film of ScGe(010) (Cmcm) on LaP(100) (Fm-3m) by r2SCAN+rVV10 with HSE06 band edges (remark: this method failed a lab check: a barrier's change between two metals on one substrate) -> ΦBn -0.45 eV, ΦBp 0.52 eV
ScGe2(010) (Cmcm)/Ca4Sb2O(001) (I4/mmm) junction by r2SCAN+rVV10 -> minimum atom–atom distance between film and substrate 2.82 Å, interfacial dipole shift 1.83 eV
Zr(10-10) (P63/mmc)/HfZrO4(101) (P-1) [baddeleyite (-101)] junction by r2SCAN+rVV10 (remark: this method failed a lab check: work of separation) -> work of separation per unit area 2.84 J/m^2
Co2FeAl(100) (Fm-3m)/SrBi2Ta2O9(100) (Cmc21) junction by r2SCAN+rVV10 -> minimum atom–atom distance between film and substrate 1.78 Å, interfacial dipole shift -1.99 eV
film of VB2(10-11) (P6/mmm) on KN3(112) (I4/mcm) by r2SCAN+rVV10 with HSE06 band edges (remark: this method failed a lab check: a barrier's change between two metals on one substrate) -> ΦBn 2.62 eV, ΦBp 2.90 eV
P63/mmc Ti3Al(10-10) on I41/amd TiO2(101) by r2SCAN+rVV10 (remark: this method failed a lab check: work of separation) -> work of separation per unit area 2.56 J/m^2
P42/mnm ZnF2(100) on P-4m2 AlInP2(112) [zincblende (110)] by r2SCAN+rVV10 -> work of separation per unit area 1.39 J/m^2, minimum atom–atom distance between film and substrate 1.81 Å, interfacial dipole shift -0.40 eV
NiSi2(110) (Fm-3m)/Ni3P(110) (I-4) junction by r2SCAN+rVV10 -> work of separation per unit area 2.51 J/m^2, minimum atom–atom distance between film and substrate 2.17 Å, contact potential difference (CPD) -0.18 eV
Pb on Ga2AsSb(001) by r2SCAN with HSE06 band edges (remark: this method failed a lab check: a barrier's change between two contacts on one III–V crystal; this method failed a lab check: a barrier's change between two nitrides or other such compounds on Si or Ge) -> ΦBn 0.29 eV, ΦBp 0.12 eV
LuNbO4(010) (C2/c) with a Zn3Mo2O9(001) (P21/m) overlayer by r2SCAN+rVV10 with HSE06 band edges -> ΔEv (Zn3Mo2O9 relative to LuNbO4) 0.72 eV, ΔEc (Zn3Mo2O9 relative to LuNbO4) -0.08 eV
B in place of Si at the interface of SiO2 on Si(110), graded model, 1.59×10¹⁴ per cm² by HSE06 (remark: a nearly equal site gives another shift; this method puts another site lower; an idealized interface; this method failed its lab check) -> E_seg (from bulk Si) -0.09 eV
InGaP2(001)–Ta2Ni interface by r2SCAN with HSE06 band edges (remark: this method failed its lab check) -> ΦBn 0.71 eV, ΦBp 1.02 eV
Pb2O3(100) (P21/c) with a BaTiO3(110) (P4mm) overlayer by r2SCAN+rVV10 with HSE06 band edges -> ΔEv (BaTiO3 relative to Pb2O3) -1.16 eV, ΔEc (BaTiO3 relative to Pb2O3) 0.14 eV
4H-SiC(0001)–MgAu interface by r2SCAN with HSE06 band edges (remark: this method failed its lab check) -> ΦBn 1.38 eV, ΦBp 1.75 eV
Cd on InGaAs2(001) by r2SCAN with HSE06 band edges (remark: this method failed a lab check: a barrier's change between two contacts on one III–V crystal; this method failed a lab check: a barrier's change between two nitrides or other such compounds on Si or Ge) -> ΦBn 0.20 eV, ΦBp 0.31 eV
ZrO2(100) (P42/nmc) with a ScAl3N4(010) (Cm) [wurtzite (11-20)] overlayer by r2SCAN+rVV10 with HSE06 band edges -> ΔEv (ScAl3N4 relative to ZrO2) 1.69 eV, ΔEc (ScAl3N4 relative to ZrO2) 1.03 eV